DFT results

At the PET-OMAD-S (machine-learned potential) level, SrAsP$_2$ (space group No. 2) shows a formation energy from the elements of -0.64 eV per atom.

At the DFT (PBEsol) level, PbHgSeTe (space group No. 99) shows a formation energy from the elements of -0.22 eV per atom.

At the DFT (PBEsol) level, FeCu2Ga3 (space group P4/mmm) shows a formation energy from the elements of -0.08 eV per atom.

According to DFT (LDA), MoRu (space group No. 166) has a formation energy from the elements of 0.13 eV per atom.

According to DFT (PBEsol), CoGa$_2$ (space group No. 123) has a formation energy from the elements of -0.31 eV per atom.

At the vdW-DF level, Au$_3$Cu$_7$ (space group No. 12) (remark: doubtful: it includes the strain energy of another functional's geometry) shows a formation energy from the elements of 0.02 eV per atom.

At the PET-OMat-S (machine-learned potential) level, TiCuB (space group Cmcm) shows a formation energy from the elements of -0.60 eV per atom.

At the DFT (PBEsol) level, Pt$_2$Au (space group No. 227) shows a formation energy from the elements of 0.24 eV per atom.

According to LAK, InSiO$_3$ (space group No. 162) has a formation energy from the elements of -2.24 eV per atom.

According to DFT (r2SCAN), Au$_5$Cu (space group No. 189) has a formation energy from the elements of 0.00 eV per atom.

At the hybrid DFT (HSE06) level, TiMoReTe$_6$ (space group No. 156) (remark: doubtful: it includes the strain energy of another functional's geometry) shows a formation energy from the elements of -0.30 eV per atom.

At the RPA@r²SCAN level, CsNa$_2$Cl$_3$ (space group No. 164) (remark: doubtful: it includes the strain energy of another functional's geometry) shows a formation energy from the elements of -2.14 eV per atom.